Calculated properties

## EuIrSn<sub>2</sub>(001) slab in Cmcm, #63, 7.5 Å thick film
HSE06 results
density of states within about 0.2 eV of the Fermi level: 0.428 states/eV per atom
spin polarisation near the Fermi level: 10.23 %
largest spin moment on one atom: 6.936 μB

## cubic Laves phase NbCr<sub>2</sub>, Pt<sub>Nb</sub>, on 1 of 8 sublattice sites
TPSS results
remark: doubtful: it includes the strain energy of another functional's geometry
substitution energy: -0.38 eV

## K<sub>2</sub>Pd<sub>3</sub>Se<sub>4</sub> in Fmmm, #69
PBEsol results
bulk modulus: 23 GPa

## TaCo3 in I4/mmm, (100) surface, 5.4 Å film
BEEF-vdW results
remark: doubtful: it includes the strain energy of another functional's geometry
surface energy: 2.86 J/m²

## TaNbRu<sub>3</sub>Co<sub>3</sub> in P-4m2, #115
MACE-MPA-0 (machine-learned potential) results
formation energy: -0.17 eV per atom

## Ba<sub>4</sub>Se<sub>2</sub>IBr in P2/m, #10, Te<sub>Se</sub> (site 2 of 2), on 1 of 8 sublattice sites
PBEsol results
density of states within about 0.4 eV of the Fermi level: 0.441 states/eV per atom

## Zn<sub>3</sub>Al<sub>2</sub>Zr<sub>3</sub>N<sub>8</sub> in Cm, #8, C<sub>N</sub> (site 5 of 6), on 1 of 16 sublattice sites
HSE06 results
net spin moment of the cell: 1 μB
largest spin moment on one atom: 0.340 μB

## Au<sub>4</sub>InSb<sub>3</sub>O<sub>8</sub> in R-3m, #166
r²SCAN results
volume: 16.6 Å³ per atom

## Ti<sub>8</sub>Cd<sub>3</sub>Cu in C2/m, #12
r²SCAN results
density of states within about 0.4 eV of the Fermi level: 0.763 states/eV per atom

## ordered InP<sub>0.875</sub>As<sub>0.125</sub> in Pmmm, #47, neutral V<sub>P</sub> (site 3 of 4), 32 atoms per supercell, pure elements as reference
HSE06 results
remark: doubtful: it includes the strain energy of another functional's geometry
formation energy: -0.36 eV

## K<sub>2</sub>SrBe<sub>2</sub>F<sub>8</sub> in R-3m, #166, Li<sub>Be</sub>, on 1 of 8 sublattice sites
r²SCAN results
net spin moment of the cell: 1 μB
largest spin moment on one atom: 0.225 μB

## CuSbTe in Pnma, #62
LDA+SOC results
calculated band gap: 0.00 eV